Computed values

formula, space group, theory, formation energy from the elements [eV atom⁻¹]
Cu₂AuPdLu₄, "Pm, #6", PET-OMat-S (machine-learned potential), -0.63